1. C$_{2}$N$_{4}$O$_{4}$S$_{3}$ (C2/c, no. 15), at 3 GPa: HSE06+D3(BJ) computed electronic band gap 2.5 eV